When an O atom (bonded to 1 Ga at 1.87 Å and 2 In at 2.07 to 2.15 Å; 1.3 Å into the amorphous InGaZnO4 from the interface) in a stack of amorphous Al2O3 on amorphous InGaZnO4 is calculated with HSE06 ΔSCF (remark: atoms' shifts narrowly missed their lab check; one small model of the interface), the O 1s core-electron binding energy shift (ΔCEBE), with the a-InGaZnO$_4$ interior average set to zero is -0.13 eV.
We ran r²SCAN-D4/SMD//B3LYP-D4 with 12 explicit outer waters on the aqueous half-reaction [VOCl(OH)(H2O)3]⁺ + e⁻ ⇌ [VOCl(OH)(H2O)2] + H2O (remark: the method's mean absolute error on like measurements is 0.30 V) and found that its E° vs SHE is 0.76 V.
When gaseous SiFClBr2⁺ (doublet, cation of: dibromochlorofluorosilane) is calculated with ωB97X-D3(BJ), the d(Si–F) is 1.554 Å, the d(Si–Cl) is 1.957 Å, the Si–Br distance (center to ligand) is 2.220 Å, the θ(Br–Si–Br) is 82 °, the Br-Si-Cl bond angle is 116 ° and the Br-Si-F bond angle is 111 °.
We ran PBEsol on r²SCAN+rVV10 geometries on a free-standing (001) slab of polar orthorhombic (Pca21) HfO$_2$ with 3 cation layers (polar axis [001], coverage of 2 H$_2$O per 26 Å² on each face, with 1 H⁺ per 26 Å² shifted from the positive face to the negative face) (remark: not checked against measurements) and found that its surface formation energy (mean of both faces, relative to the crystal and free H2O at 0 K) is -0.29 J/m2, its energy with respect to the bulk monoclinic (P21/c) phase and isolated H$_2$O at 0 K is -97.5 meV per cation, its bulk energy of the parent phase with respect to monoclinic P21/c bulk is 60.0 meV per cation and its H$_2$O adsorption energy per cell relative to the bare film (negative = favorable) is -8.487 eV.